Computed values

1. clean Co(0001), surface Co atom (bonded to 9 Co, and to C of the adsorbate; level with the adsorbate-free surface's top heavy atom) beside intact adsorbed RuCp2, adsorbed at a surface density of 1.19 × 10¹⁴ per cm²: RPBE ΔSCF on r2SCAN+rVV10 geometries (remark: its lab check passed, but had no case like this; partly dissociated, with a bond stretched by over 18%; its calibration, in a metal, may not carry over; at best metastable, as a reacted form is lower; about the mean of a spin-split line) core-level Co 2p3/2 binding energy (from the Fermi level, calibrated to one measured line) 778.09 eV